Relaxed structures from a DFT study of interstitial Al at the C core of the basal 90° Shockley partial in SiC (P63mc)

They can include metastable forms and reference structures, such as a clean host or a free molecule. Learned potentials proposed many of the starting structures, and made any amorphous part.

The defect in the dipole's cell (AlC448Si448, net moment 1 μB), relaxed in r2SCAN:
897
Lattice="19.5527 -20.1928 -1.5565 17.7566 20.1928 1.5522 0 0 12.3107" pbc="T T T"
Si 8.838 -2.322 -0.102
C 17.565 -17.965 -0.016
Si 19.357 -17.342 -0.012
C 19.45 -15.449 -0.012
Si 15.937 -14.79 -0.011
Si 21.24 -14.828 -0.013
C 15.969 -12.9 -0.011
C 21.283 -12.926 -0.013
Si 14.206 -12.266 -0.011
Si 19.512 -12.29 -0.012
Si 24.856 -12.323 -0.019
C 14.204 -10.392 -0.011
C 19.522 -10.398 -0.012
C 24.868 -10.411 -0.014
Si 12.429 -9.775 -0.01
Si 17.744 -9.764 -0.011
Si 23.086 -9.765 -0.012
Si 28.433 -9.771 -0.014
C 12.411 -7.899 -0.013
C 17.724 -7.872 -0.01
C 23.078 -7.853 -0.01
C 28.438 -7.841 -0.008
Si 8.881 -7.329 -0.026
Si 14.172 -7.27 -0.01
Si 19.494 -7.243 -0.01
Si 24.858 -7.207 -0.009
Si 30.229 -7.212 -0.016
C 8.879 -5.477 -0.046
C 14.134 -5.392 -0.007
C 19.444 -5.353 -0.01
C 24.831 -5.294 -0.005
C 30.251 -5.295 -0.021
Si 5.381 -4.832 -0.001
Si 10.621 -4.815 -0.025
Si 15.882 -4.743 -0.008
Si 21.209 -4.71 -0.011
Si 32.068 -4.693 -0.012
Si 26.617 -4.624 0.03
C 5.438 -2.963 0.017
C 10.594 -2.942 -0.037
C 15.793 -2.852 -0.004
C 21.101 -2.814 -0.014
C 32.145 -2.787 -0.017
Si 3.738 -2.261 0.026
Si 14.011 -2.242 0.001
Si 19.285 -2.199 -0.009
Si 24.649 -2.119 0.009
Si 30.361 -2.109 -0.03
C 13.847 -0.353 0.025
C 19.086 -0.313 -0.007
C 35.972 -0.307 -0.005
C 26.564 -2.689 0.089
C 3.929 -0.366 0.107
Si 12.063 0.257 0.055
Si 5.797 0.164 0.153
Si 27.172 0.541 0.367
Si 9.302 0.219 1.323
C 8.027 -3.05 1.431
Si 25.087 0.537 1.4
C 20.213 -17.981 1.529
Si 22.025 -17.362 1.531
C 22.116 -15.468 1.527
C 16.803 -15.429 1.526
Si 23.92 -14.863 1.52
Si 18.581 -14.807 1.526
C 23.956 -12.951 1.521
C 13.327 -12.874 1.529
C 18.623 -12.912 1.527
Si 16.856 -12.277 1.527
Si 22.18 -12.303 1.525
C 11.549 -10.397 1.529
C 16.86 -10.394 1.527
C 22.193 -10.402 1.527
C 27.54 -10.421 1.524
Si 9.773 -9.791 1.528
Si 15.084 -9.767 1.528
Si 20.41 -9.766 1.528
Si 25.761 -9.766 1.526
C 9.761 -7.925 1.52
C 15.064 -7.884 1.527
C 20.395 -7.866 1.528
C 25.761 -7.843 1.529
Si 11.521 -7.294 1.524
Si 16.827 -7.253 1.528
Si 22.17 -7.232 1.528
Si 27.546 -7.197 1.535
C 6.237 -5.471 1.532
C 11.493 -5.423 1.521
C 16.778 -5.368 1.53
C 22.124 -5.337 1.529
C 27.553 -5.276 1.546
Si 8.008 -4.882 1.487
Si 13.235 -4.766 1.525
Si 18.535 -4.727 1.529
Si 23.896 -4.682 1.532
Si 29.377 -4.661 1.532
C 13.153 -2.875 1.528
C 18.428 -2.833 1.53
C 23.785 -2.786 1.533
C 29.445 -2.763 1.532
Si 11.369 -2.274 1.516
Si 16.628 -2.214 1.537
Si 21.952 -2.177 1.529
Si 33.094 -2.175 1.526
C 11.132 -0.389 1.55
C 21.714 -0.294 1.526
C 33.331 -0.281 1.498
Si 19.92 0.329 1.534
Si 35.127 0.336 1.521
Si 29.915 0.397 1.524
C 8.989 2.112 1.49
C 14.414 2.184 1.548
C 19.745 2.221 1.536
C 24.918 2.389 1.549
Si 5.189 2.766 1.544
Si 10.777 2.761 1.532
Si 16.182 2.826 1.541
Si 21.486 2.867 1.536
Si 31.852 2.899 1.543
C 5.256 4.673 1.532
C 10.707 4.662 1.533
C 16.088 4.716 1.54
C 21.41 4.752 1.543
C 31.919 4.785 1.543
Si 7.064 5.289 1.518
Si 12.488 5.319 1.538
Si 17.856 5.358 1.541
Si 28.43 5.467 1.548
C 7.083 7.213 1.529
C 12.453 7.227 1.539
C 17.808 7.252 1.542
C 23.126 7.287 1.548
C 28.429 7.332 1.544
Si 10.662 7.849 1.539
Si 16.023 7.871 1.543
Si 21.349 7.889 1.545
Si 26.655 7.927 1.55
C 10.659 9.766 1.542
C 16.008 9.764 1.544
C 21.329 9.765 1.544
C 26.646 9.789 1.542
Si 14.23 10.401 1.545
Si 19.556 10.393 1.544
Si 24.869 10.393 1.543
C 14.243 12.306 1.547
C 19.561 12.281 1.546
C 24.864 12.26 1.541
Si 16.031 12.926 1.547
Si 21.335 12.891 1.546
C 16.077 14.819 1.55
C 2.842 -2.887 1.554
Si 6.329 -2.386 1.56
Si 27.656 -2.095 1.606
C 1.278 -0.324 1.561
C 16.429 -0.327 1.553
Si 3.075 0.292 1.588
Si 14.614 0.291 1.578
C 3.343 2.183 1.55
C 30.079 2.292 1.558
Si 26.667 2.997 1.6
C 26.67 4.853 1.573
Si 23.158 5.408 1.55
C 21.363 14.766 1.55
Si 17.87 15.442 1.552
C 17.97 17.338 1.558
Si 16.226 17.99 1.553
C 28.148 -0.24 1.738
C 6.676 -0.555 1.793
C 8.232 -0.533 2.595
C 8.869 -5.473 3.045
Si 8.774 -2.355 2.954
Si 24.691 -2.123 3.042
C 24.426 -0.238 2.997
C 30.803 -0.25 3.014
Si 22.575 0.36 3.043
Si 7.941 2.717 3.012
C 7.958 4.636 3.044
C 17.561 -17.964 3.064
Si 19.354 -17.341 3.067
C 19.449 -15.448 3.067
Si 15.948 -14.777 3.067
Si 21.24 -14.826 3.067
C 15.976 -12.892 3.067
C 21.283 -12.925 3.066
Si 14.208 -12.267 3.068
Si 19.511 -12.29 3.067
Si 24.857 -12.325 3.062
C 14.205 -10.393 3.067
C 19.522 -10.398 3.067
C 24.868 -10.412 3.065
Si 12.43 -9.777 3.065
Si 17.743 -9.765 3.067
Si 23.086 -9.765 3.066
Si 28.432 -9.771 3.067
C 12.412 -7.905 3.059
C 17.723 -7.873 3.066
C 23.078 -7.854 3.067
C 28.438 -7.841 3.075
Si 8.878 -7.33 3.06
Si 14.171 -7.27 3.062
Si 19.493 -7.244 3.067
Si 24.859 -7.208 3.068
Si 30.228 -7.212 3.076
C 14.129 -5.392 3.06
C 19.442 -5.355 3.067
C 24.834 -5.298 3.068
C 30.252 -5.295 3.083
Si 5.386 -4.83 3.079
Si 10.605 -4.81 3.054
Si 15.875 -4.74 3.066
Si 21.207 -4.712 3.067
Si 32.074 -4.701 3.074
Si 26.621 -4.627 3.075
C 5.452 -2.958 3.099
C 10.556 -2.916 3.057
C 15.773 -2.847 3.068
C 21.094 -2.819 3.066
C 32.163 -2.806 3.078
C 26.573 -2.694 3.078
Si 3.743 -2.261 3.088
Si 13.977 -2.24 3.074
Si 19.281 -2.2 3.068
Si 30.398 -2.113 3.069
C 3.916 -0.36 3.11
C 13.713 -0.357 3.119
C 19.076 -0.315 3.065
C 35.95 -0.305 3.072
Si 0.441 0.319 3.088
Si 17.283 0.314 3.074
Si 32.542 0.362 3.05
C 6.06 2.119 3.076
C 11.684 2.126 3.089
C 17.097 2.207 3.074
C 22.369 2.247 3.077
C 32.701 2.257 3.075
C 27.527 2.382 3.147
Si 13.477 2.785 3.085
Si 18.848 2.846 3.073
Si 24.082 2.933 3.099
Si 34.475 2.873 3.075
Si 29.276 3.005 3.092
C 13.393 4.683 3.077
C 18.758 4.732 3.078
C 24.041 4.805 3.1
C 29.302 4.858 3.083
Si 9.767 5.274 3.069
Si 15.174 5.337 3.079
Si 20.515 5.376 3.081
Si 31.07 5.444 3.082
Si 25.79 5.452 3.107
C 9.764 7.201 3.076
C 15.131 7.239 3.08
C 20.472 7.264 3.083
C 25.776 7.319 3.093
Si 7.981 7.851 3.074
Si 13.341 7.859 3.081
Si 18.691 7.878 3.081
Si 24 7.91 3.087
Si 29.312 7.931 3.084
C 13.333 9.764 3.083
C 18.672 9.763 3.083
C 23.985 9.775 3.082
Si 11.553 10.414 3.082
Si 16.898 10.397 3.083
Si 22.21 10.389 3.083
C 11.562 12.337 3.085
C 16.909 12.293 3.085
C 22.209 12.265 3.084
Si 13.358 12.947 3.084
Si 18.688 12.912 3.086
Si 23.982 12.863 3.083
C 13.396 14.847 3.085
C 18.73 14.799 3.09
Si 20.513 15.415 3.092
Si 15.203 15.462 3.087
C 15.3 17.361 3.088
Si 18.87 17.97 3.1
Si 5.718 0.224 3.156
Si 11.821 0.228 3.159
Si 27.872 0.568 3.441
Si 8.285 0.202 4.383
C 8.033 -2.996 4.549
Si 29.959 0.545 4.472
C 8.792 2.069 4.537
C 20.215 -17.982 4.605
Si 22.027 -17.364 4.609
C 22.117 -15.47 4.606
C 16.801 -15.432 4.606
Si 23.92 -14.865 4.605
Si 18.581 -14.81 4.607
C 23.956 -12.953 4.604
C 13.323 -12.881 4.607
C 18.622 -12.913 4.606
Si 16.856 -12.278 4.607
Si 22.18 -12.304 4.605
C 11.55 -10.396 4.605
C 16.86 -10.394 4.606
C 22.193 -10.403 4.605
C 27.539 -10.423 4.603
Si 9.773 -9.793 4.607
Si 15.084 -9.766 4.605
Si 20.411 -9.766 4.605
Si 25.761 -9.766 4.605
C 9.761 -7.927 4.6
C 15.062 -7.882 4.602
C 20.397 -7.865 4.605
C 25.76 -7.841 4.608
Si 11.524 -7.305 4.595
Si 16.826 -7.253 4.604
Si 22.173 -7.23 4.606
Si 27.541 -7.188 4.613
C 6.245 -5.466 4.608
C 11.501 -5.441 4.587
C 16.777 -5.368 4.603
C 22.131 -5.332 4.605
C 27.531 -5.252 4.625
Si 8.005 -4.856 4.581
Si 13.244 -4.785 4.602
Si 18.533 -4.727 4.604
Si 23.908 -4.675 4.605
Si 29.331 -4.61 4.609
C 2.843 -2.88 4.62
C 13.175 -2.903 4.606
C 18.425 -2.834 4.604
C 23.82 -2.771 4.595
C 29.328 -2.635 4.604
Si 11.399 -2.351 4.629
Si 6.336 -2.307 4.629
Si 16.627 -2.214 4.604
Si 21.966 -2.176 4.597
Si 33.103 -2.176 4.608
C 1.284 -0.323 4.622
C 16.439 -0.327 4.604
C 21.719 -0.294 4.571
C 33.33 -0.283 4.605
Si 3.086 0.294 4.634
Si 14.63 0.291 4.611
Si 19.925 0.329 4.589
Si 35.121 0.337 4.614
Si 25.128 0.387 4.598
C 3.342 2.186 4.626
C 14.427 2.184 4.609
C 19.743 2.221 4.608
C 24.966 2.286 4.631
C 30.138 2.395 4.621
Si 10.695 2.677 4.603
Si 5.183 2.784 4.623
Si 16.189 2.828 4.61
Si 21.481 2.868 4.612
Si 31.887 2.942 4.617
C 10.664 4.613 4.612
C 5.253 4.683 4.617
C 16.091 4.717 4.615
C 21.408 4.753 4.619
C 26.668 4.84 4.649
C 31.939 4.814 4.619
Si 7.065 5.282 4.602
Si 12.465 5.294 4.614
Si 17.858 5.359 4.616
Si 23.152 5.421 4.626
Si 28.43 5.456 4.632
C 7.084 7.209 4.612
C 12.442 7.213 4.617
C 17.809 7.252 4.62
C 23.122 7.295 4.625
C 28.43 7.325 4.625
Si 10.657 7.848 4.616
Si 16.023 7.871 4.618
Si 21.347 7.892 4.622
Si 26.656 7.925 4.629
C 10.658 9.765 4.62
C 16.008 9.764 4.621
C 21.328 9.766 4.622
C 26.647 9.786 4.621
Si 14.229 10.402 4.621
Si 19.556 10.394 4.622
Si 24.87 10.389 4.622
C 14.242 12.308 4.623
C 19.561 12.281 4.624
C 24.864 12.256 4.62
Si 16.03 12.926 4.624
Si 21.337 12.891 4.624
C 16.074 14.819 4.626
C 21.367 14.767 4.628
Si 17.867 15.443 4.628
C 17.963 17.34 4.633
Si 16.218 17.991 4.629
Si 27.38 -2.068 4.672
C 6.516 -0.41 4.702
Si 26.673 2.979 4.674
C 11.01 -0.521 4.826
C 26.899 -0.234 4.799
C 9.452 -0.547 5.603
Si 8.961 -2.361 6.019
C 17.567 -17.966 6.141
Si 19.359 -17.346 6.146
C 19.452 -15.452 6.146
Si 15.937 -14.791 6.144
Si 21.242 -14.831 6.147
C 15.97 -12.9 6.144
C 21.284 -12.928 6.145
Si 14.206 -12.267 6.144
Si 19.512 -12.291 6.144
Si 24.857 -12.327 6.142
C 14.205 -10.393 6.143
C 19.522 -10.399 6.144
C 24.868 -10.413 6.144
Si 12.43 -9.778 6.144
Si 17.744 -9.764 6.144
Si 23.086 -9.766 6.144
Si 28.433 -9.771 6.142
C 12.412 -7.904 6.139
C 17.724 -7.872 6.142
C 23.078 -7.854 6.145
C 28.438 -7.841 6.147
Si 8.876 -7.328 6.138
Si 14.172 -7.274 6.142
Si 19.494 -7.244 6.143
Si 24.859 -7.207 6.147
Si 30.228 -7.212 6.139
C 8.877 -5.47 6.124
C 14.134 -5.397 6.142
C 19.444 -5.354 6.142
C 30.251 -5.295 6.135
Si 10.64 -4.87 6.147
Si 5.385 -4.819 6.139
Si 15.882 -4.745 6.143
Si 21.21 -4.711 6.142
Si 32.068 -4.693 6.144
C 5.446 -2.946 6.139
C 15.791 -2.854 6.144
C 21.102 -2.815 6.137
C 32.144 -2.787 6.139
Si 14.007 -2.247 6.143
Si 19.288 -2.199 6.138
Si 30.361 -2.109 6.126
C 13.835 -0.358 6.146
C 19.097 -0.313 6.134
C 24.245 -0.264 6.101
C 35.963 -0.307 6.142
C 30.624 -0.216 6.078
Si 17.297 0.314 6.136
Si 22.506 0.35 6.124
Si 32.475 0.373 6.124
C 11.722 2.125 6.127
C 17.101 2.207 6.146
C 22.359 2.246 6.148
Si 7.951 2.692 6.114
Si 13.498 2.8 6.138
Si 18.852 2.845 6.149
C 7.963 4.622 6.143
C 13.402 4.691 6.149
Si 9.767 5.272 6.147
C 24.831 -5.294 6.151
Si 26.618 -4.624 6.185
C 10.648 -3.04 6.16
C 26.565 -2.689 6.245
Si 3.737 -2.252 6.157
Si 24.649 -2.119 6.165
C 3.902 -0.352 6.171
Si 12.033 0.232 6.178
Si 0.44 0.318 6.153
Si 5.732 0.257 6.195
C 6.068 2.135 6.176
C 32.69 2.259 6.155
C 27.517 2.358 6.225
Si 24.076 2.937 6.152
Si 34.472 2.869 6.157
Si 29.268 2.953 6.175
C 18.76 4.732 6.155
C 24.038 4.807 6.158
C 29.295 4.827 6.169
Si 15.18 5.342 6.151
Si 20.517 5.376 6.158
Si 31.064 5.433 6.16
Si 25.79 5.45 6.181
C 9.764 7.2 6.154
C 15.133 7.242 6.156
C 20.472 7.264 6.161
C 25.775 7.318 6.169
Si 7.981 7.849 6.153
Si 13.342 7.859 6.153
Si 18.692 7.879 6.159
Si 24 7.909 6.165
Si 29.312 7.932 6.161
C 13.335 9.762 6.157
C 18.673 9.764 6.16
C 23.985 9.774 6.162
Si 11.555 10.409 6.159
Si 16.898 10.398 6.16
Si 22.212 10.39 6.161
C 11.568 12.326 6.163
C 16.909 12.294 6.162
C 22.211 12.267 6.162
Si 13.36 12.944 6.164
Si 18.689 12.913 6.163
Si 23.986 12.866 6.159
C 13.401 14.843 6.167
C 18.73 14.801 6.165
Si 20.513 15.419 6.166
Si 15.205 15.461 6.166
C 15.304 17.359 6.168
Si 18.869 17.972 6.171
Si 27.172 0.541 6.523
Si 9.479 0.192 7.524
Si 8.02 -4.817 7.648
C 8.064 -2.921 7.598
Si 25.087 0.537 7.556
C 9.004 2.076 7.597
C 20.218 -17.987 7.688
C 22.119 -15.478 7.688
C 16.803 -15.43 7.682
Si 23.922 -14.87 7.686
Si 18.581 -14.809 7.683
C 23.956 -12.957 7.682
C 13.327 -12.874 7.684
C 18.622 -12.913 7.682
Si 16.856 -12.278 7.682
Si 22.18 -12.305 7.683
C 11.55 -10.396 7.685
C 16.861 -10.395 7.682
C 22.194 -10.404 7.683
C 27.541 -10.422 7.681
Si 9.772 -9.791 7.685
Si 15.085 -9.769 7.683
Si 20.411 -9.767 7.683
Si 25.762 -9.767 7.682
C 9.763 -7.924 7.678
C 15.065 -7.886 7.681
C 20.394 -7.867 7.683
C 25.761 -7.843 7.685
Si 11.531 -7.311 7.686
Si 16.828 -7.255 7.682
Si 22.17 -7.233 7.683
Si 27.546 -7.196 7.69
C 11.514 -5.454 7.689
C 6.252 -5.442 7.677
C 16.782 -5.371 7.681
C 22.124 -5.337 7.684
C 27.553 -5.276 7.702
Si 13.251 -4.78 7.683
Si 18.538 -4.729 7.681
Si 23.896 -4.682 7.687
Si 29.377 -4.661 7.688
C 2.836 -2.885 7.687
C 13.195 -2.892 7.689
C 18.438 -2.836 7.679
C 23.785 -2.786 7.688
C 29.445 -2.763 7.688
Si 6.311 -2.347 7.68
Si 11.425 -2.305 7.685
Si 16.645 -2.217 7.678
Si 21.952 -2.178 7.683
Si 33.095 -2.175 7.682
C 6.289 -0.521 7.732
C 11.283 -0.411 7.709
C 1.257 -0.324 7.689
C 16.475 -0.329 7.674
C 21.713 -0.295 7.68
C 33.334 -0.282 7.655
Si 3.043 0.291 7.686
Si 14.688 0.294 7.669
Si 19.92 0.328 7.685
Si 35.131 0.335 7.677
Si 29.916 0.397 7.68
C 3.342 2.18 7.707
C 14.433 2.187 7.678
C 19.744 2.221 7.69
C 30.079 2.292 7.713
C 24.917 2.389 7.705
Si 5.19 2.767 7.71
Si 10.8 2.758 7.659
Si 16.194 2.831 7.684
Si 21.485 2.867 7.691
Si 31.853 2.898 7.699
C 5.256 4.671 7.707
C 10.709 4.657 7.684
C 16.094 4.72 7.69
C 21.41 4.751 7.698
C 31.919 4.785 7.698
C 26.67 4.853 7.729
Si 7.066 5.279 7.681
Si 12.492 5.32 7.689
Si 17.86 5.36 7.693
Si 23.158 5.408 7.706
Si 28.43 5.467 7.704
C 7.084 7.206 7.692
C 12.453 7.227 7.695
C 17.81 7.253 7.697
C 23.126 7.287 7.704
C 28.43 7.333 7.699
Si 10.662 7.849 7.692
Si 16.024 7.873 7.695
Si 21.349 7.89 7.701
Si 26.655 7.926 7.706
C 10.659 9.765 7.698
C 16.008 9.765 7.698
C 21.33 9.767 7.701
C 26.646 9.787 7.7
Si 14.23 10.401 7.697
Si 19.558 10.395 7.7
Si 24.869 10.392 7.7
C 14.243 12.306 7.701
C 19.563 12.283 7.701
C 24.865 12.259 7.698
Si 16.03 12.926 7.702
Si 21.338 12.894 7.7
C 16.075 14.819 7.704
C 21.368 14.771 7.701
Si 17.867 15.443 7.704
C 17.964 17.338 7.706
Si 16.221 17.99 7.704
Si 27.656 -2.095 7.762
Si 26.667 2.997 7.756
C 28.149 -0.24 7.894
C 8.821 -0.458 9.143
Si 8.034 2.679 9.14
C 17.562 -17.965 9.22
Si 19.356 -17.345 9.224
C 19.448 -15.451 9.222
Si 15.947 -14.777 9.222
Si 21.239 -14.831 9.223
C 15.976 -12.892 9.222
C 21.282 -12.928 9.221
Si 14.208 -12.268 9.224
Si 19.511 -12.291 9.222
Si 24.859 -12.328 9.217
C 14.207 -10.394 9.223
C 19.522 -10.399 9.222
C 24.87 -10.414 9.22
Si 12.432 -9.779 9.224
Si 17.743 -9.766 9.222
Si 23.087 -9.766 9.221
Si 28.433 -9.77 9.221
C 12.418 -7.909 9.223
C 17.723 -7.873 9.222
C 23.078 -7.854 9.222
C 28.438 -7.84 9.23
Si 8.878 -7.314 9.21
Si 14.176 -7.275 9.22
Si 19.493 -7.245 9.222
Si 24.859 -7.208 9.223
Si 30.229 -7.212 9.231
C 8.874 -5.448 9.196
C 14.143 -5.398 9.219
C 19.443 -5.355 9.223
C 24.833 -5.297 9.223
C 30.253 -5.295 9.239
Si 5.379 -4.83 9.219
Si 10.628 -4.818 9.214
Si 15.89 -4.746 9.221
Si 21.207 -4.713 9.222
Si 32.075 -4.701 9.23
Si 26.62 -4.627 9.23
C 5.43 -2.971 9.213
C 10.605 -2.946 9.219
C 15.811 -2.855 9.221
C 21.095 -2.82 9.221
C 32.165 -2.806 9.234
C 26.572 -2.693 9.233
Si 3.719 -2.27 9.226
Si 8.85 -2.31 9.176
Si 14.037 -2.245 9.218
Si 19.284 -2.202 9.222
Si 24.689 -2.123 9.197
Si 30.4 -2.113 9.225
C 3.795 -0.37 9.224
C 13.906 -0.353 9.21
C 19.078 -0.317 9.219
C 35.96 -0.306 9.23
C 24.423 -0.239 9.153
C 30.805 -0.25 9.17
Si 5.567 0.18 9.236
Si 0.456 0.313 9.247
Si 12.139 0.254 9.188
Si 17.289 0.312 9.225
Si 22.57 0.359 9.2
Si 32.545 0.362 9.207
C 11.751 2.142 9.211
C 17.097 2.206 9.227
C 22.367 2.247 9.233
C 32.702 2.257 9.231
Si 13.523 2.811 9.223
Si 18.849 2.845 9.227
Si 34.476 2.872 9.231
Si 29.276 3.005 9.248
C 7.981 4.603 9.206
C 13.415 4.7 9.228
C 18.759 4.732 9.232
C 29.301 4.858 9.238
Si 9.784 5.276 9.22
Si 15.189 5.348 9.231
Si 20.516 5.376 9.236
Si 31.07 5.444 9.237
C 9.767 7.2 9.231
C 15.137 7.246 9.235
C 20.472 7.264 9.238
C 25.775 7.319 9.249
Si 7.983 7.849 9.23
Si 13.347 7.865 9.233
Si 18.692 7.88 9.236
Si 24 7.911 9.243
Si 29.312 7.931 9.239
C 13.335 9.768 9.237
C 18.672 9.764 9.238
C 23.986 9.777 9.239
Si 11.554 10.415 9.236
Si 16.898 10.398 9.237
Si 22.213 10.395 9.239
C 11.562 12.337 9.24
C 16.909 12.294 9.24
C 22.215 12.275 9.239
Si 13.358 12.948 9.239
Si 18.688 12.913 9.24
Si 23.991 12.881 9.234
C 13.397 14.847 9.24
C 18.729 14.8 9.242
Si 20.511 15.417 9.239
Si 15.204 15.463 9.243
C 15.301 17.361 9.243
Si 18.863 17.971 9.243
C 6.105 2.067 9.258
C 27.527 2.382 9.302
Si 2.479 2.816 9.25
Si 24.081 2.933 9.255
C 24.04 4.805 9.256
Si 25.79 5.452 9.263
Si 27.872 0.568 9.596
Si 9.814 0.061 10.627
Al 7.669 0.389 10.606
Si 29.96 0.545 10.627
C 9.765 -7.923 10.748
Si 8 -4.841 10.734
C 8 -2.983 10.696
C 21.713 -0.295 10.73
C 8.978 2.056 10.707
C 20.217 -17.984 10.762
Si 22.029 -17.371 10.766
C 22.118 -15.474 10.759
C 16.8 -15.432 10.761
Si 23.921 -14.868 10.754
Si 18.58 -14.809 10.761
C 23.956 -12.954 10.754
C 13.323 -12.88 10.763
C 18.622 -12.913 10.761
Si 16.856 -12.277 10.762
Si 22.18 -12.304 10.758
C 11.55 -10.396 10.762
C 16.86 -10.394 10.762
C 22.193 -10.403 10.76
C 27.54 -10.423 10.756
Si 9.774 -9.79 10.759
Si 15.085 -9.766 10.762
Si 20.411 -9.765 10.76
Si 25.762 -9.765 10.759
C 15.064 -7.883 10.762
C 20.396 -7.865 10.761
C 25.76 -7.841 10.763
Si 11.527 -7.298 10.756
Si 16.828 -7.254 10.762
Si 22.173 -7.229 10.761
Si 27.541 -7.187 10.769
C 6.237 -5.458 10.761
C 11.51 -5.429 10.753
C 16.781 -5.369 10.763
C 22.131 -5.331 10.761
C 27.531 -5.252 10.78
Si 13.259 -4.784 10.757
Si 18.537 -4.728 10.762
Si 23.907 -4.674 10.76
Si 29.332 -4.61 10.764
C 2.849 -2.88 10.782
C 13.218 -2.903 10.758
C 18.433 -2.835 10.764
C 23.818 -2.771 10.752
C 29.328 -2.635 10.76
Si 6.265 -2.357 10.762
Si 11.461 -2.333 10.75
Si 16.64 -2.217 10.767
Si 21.963 -2.176 10.754
Si 33.107 -2.176 10.764
Si 27.38 -2.067 10.828
C 6.111 -0.544 10.809
C 11.491 -0.445 10.753
C 1.296 -0.326 10.799
C 16.461 -0.329 10.773
C 33.336 -0.283 10.762
Si 3.109 0.275 10.827
Si 14.669 0.294 10.78
Si 19.916 0.327 10.751
Si 35.13 0.336 10.772
Si 25.127 0.387 10.753
C 3.362 2.167 10.792
C 14.434 2.188 10.769
C 19.738 2.22 10.766
C 24.965 2.286 10.786
C 30.137 2.395 10.776
Si 5.206 2.751 10.794
Si 10.808 2.751 10.75
Si 16.196 2.83 10.769
Si 21.478 2.867 10.769
Si 31.886 2.942 10.772
Si 26.673 2.979 10.83
C 10.705 4.648 10.762
C 5.264 4.66 10.777
C 16.095 4.719 10.771
C 21.406 4.753 10.774
C 26.668 4.84 10.805
C 31.939 4.815 10.774
Si 7.074 5.266 10.756
Si 12.495 5.318 10.768
Si 17.861 5.36 10.772
Si 23.151 5.421 10.782
Si 28.429 5.457 10.787
C 7.087 7.199 10.765
C 12.453 7.226 10.772
C 17.811 7.253 10.775
C 23.122 7.295 10.781
C 28.429 7.326 10.78
Si 10.663 7.851 10.77
Si 16.026 7.875 10.774
Si 21.346 7.894 10.777
Si 26.655 7.926 10.784
C 10.66 9.767 10.774
C 16.009 9.766 10.776
C 21.328 9.769 10.777
C 26.646 9.787 10.776
Si 14.231 10.404 10.776
Si 19.556 10.395 10.777
Si 24.87 10.396 10.776
C 14.243 12.309 10.778
C 19.561 12.281 10.779
C 24.866 12.267 10.774
Si 16.031 12.927 10.779
Si 21.335 12.893 10.778
C 16.076 14.82 10.781
C 21.361 14.767 10.779
Si 17.87 15.444 10.783
C 17.969 17.342 10.788
Si 16.222 17.99 10.785
C 26.898 -0.234 10.954
C 8.821 -0.471 12.035
C 30.624 -0.216 12.233
C 24.244 -0.264 12.256
Si 0.455 0.316 12.326
Si 17.28 0.313 12.317
Si 22.505 0.35 12.28
Si 32.475 0.373 12.278
C 6.131 2.079 12.326
C 11.735 2.145 12.304
C 17.094 2.206 12.312
C 22.358 2.246 12.303
C 32.689 2.259 12.309
Si 8.023 2.699 12.304
Si 13.511 2.807 12.308
Si 18.848 2.843 12.309
Si 24.075 2.937 12.308
Si 34.471 2.87 12.312
Si 29.268 2.954 12.33
C 7.981 4.62 12.289
C 13.41 4.698 12.309
C 18.758 4.731 12.312
C 24.037 4.807 12.313
C 29.295 4.827 12.324
Si 9.784 5.281 12.304
Si 15.185 5.345 12.31
Si 20.515 5.375 12.314
Si 31.063 5.433 12.315
Si 25.789 5.451 12.336
C 9.768 7.204 12.308
C 15.137 7.244 12.312
C 20.472 7.263 12.316
C 25.775 7.318 12.325
Si 7.983 7.85 12.305
Si 13.347 7.864 12.312
Si 18.692 7.879 12.315
Si 23.999 7.91 12.32
Si 29.312 7.933 12.317
C 13.336 9.766 12.314
C 18.672 9.763 12.316
C 23.986 9.777 12.315
Si 11.556 10.41 12.315
Si 16.898 10.398 12.316
Si 22.211 10.392 12.316
C 11.568 12.326 12.318
C 16.908 12.294 12.318
C 22.21 12.269 12.317
Si 13.361 12.945 12.32
Si 18.689 12.913 12.318
Si 23.984 12.872 12.314
C 13.403 14.843 12.323
C 18.731 14.801 12.321
Si 20.515 15.418 12.324
Si 15.207 15.462 12.322
C 15.309 17.359 12.325
Si 18.873 17.97 12.333
C 27.518 2.358 12.38
